## a Σ9(114) grain boundary in Cu
LDA (CP2K, on a learned potential's structure, transmission mesh ang: 130) results
specific resistance γ$_{R}$: 0.113 fΩ m²

## vacancy-containing Σ3(111) Mo grain boundary (large-volume atomic site vacant)
LDA (SIESTA, on a learned potential's structure, single-ζ) results
specific resistance γ$_{R}$: 0.696 fΩ m²

## Cu Σ5(310) GB with O inserted into cavity 1
r²SCAN (our DFT code, on a learned potential's structure) results
specific resistance γ$_{R}$: 0.946 fΩ m²

## Σ3(111) molybdenum boundary with one S atom inserted in cavity 1 and another in cavity 3
LDA (CP2K, on a learned potential's structure, grid ry: 600, mesh ang: 28, transmission mesh ang: 130) results
specific resistance γ$_{R}$: 1.816 fΩ m²

## Σ27(115) grain boundary in Cu with C at interstitial site 2
r²SCAN (CP2K, on a learned potential's structure, transmission mesh ang: 130) results
specific resistance γ$_{R}$: 0.696 fΩ m²